First-principles data

Calculations on CaCrF$_6$ (R$\bar{3}$m) (on the lattice of SrCrF6) with GGA-PBEsol (remark: without LO-TO splitting) yield a highest phonon wavenumber at q = 0 (without LO–TO splitting) of 600 cm^-1.
With r²SCAN, we obtain for CsMg$_2$Cd$_2$Bi$_3$ (P4mm) (remark: without LO-TO splitting) a highest phonon wavenumber at q = 0 (without LO–TO splitting) of 238 cm^-1.
Calculations on Nb$_2$WVC$_4$ (Cm) with PET-OMat-S (machine-learned potential) (remark: without LO-TO splitting) yield a highest phonon wavenumber at q = 0 (without LO–TO splitting) of 671 cm^-1.
With MACE-MPA-0 (machine-learned potential), we obtain for ZrNi$_6$Al (P4/mmm) (+3% biaxial strain in the (110) plane) (remark: without LO-TO splitting) a highest phonon wavenumber at q = 0 (without LO–TO splitting) of 265 cm^-1.
With GGA-PBEsol, we obtain for TaMn$_4$Os (F$\bar{4}$3m) (remark: without LO-TO splitting) a highest phonon wavenumber at q = 0 (without LO–TO splitting) of 315 cm^-1.
Calculations on Cd5S2Se2Te (I-4m2) with r²SCAN (remark: without LO-TO splitting) yield a highest phonon wavenumber at q = 0 (without LO–TO splitting) of 265 cm^-1.
With MACE-MPA-0 (machine-learned potential), we obtain for MgAlGaSnAs$_4$ (I$\bar{4}$) (at 1 GPa) (remark: without LO-TO splitting) a highest phonon wavenumber at q = 0 (without LO–TO splitting) of 326 cm^-1.
With HSE, we obtain for MoPt$_2$Ni (P4/mmm) (remark: doubtful: differences from other cells or methods may come from unequal k-meshes, smearings or other settings; without LO-TO splitting) a highest phonon wavenumber at q = 0 (without LO–TO splitting) of 253 cm^-1.
Calculations on BaCaAg$_2$As$_2$ (P$\bar{3}$m1) (+2% biaxial strain in the (11-20) plane, other dimensions held) with BEEF-vdW (remark: without LO-TO splitting) yield a highest phonon wavenumber at q = 0 (without LO–TO splitting) of 170 cm^-1.
Calculations on Cu$_2$In (Cmcm) (at 8 GPa) with r²SCAN (remark: without LO-TO splitting) yield a highest phonon wavenumber at q = 0 (without LO–TO splitting) of 237 cm^-1.
With PET-OMat-S (machine-learned potential), we obtain for CuSnBi (F-43m) (remark: without LO-TO splitting) a highest phonon wavenumber at q = 0 (without LO–TO splitting) of 101 cm^-1.
Calculations on Al$_3$PBi$_2$ (P3m1) with GGA-PBEsol (remark: without LO-TO splitting) yield a highest phonon wavenumber at q = 0 (without LO–TO splitting) of 403 cm^-1.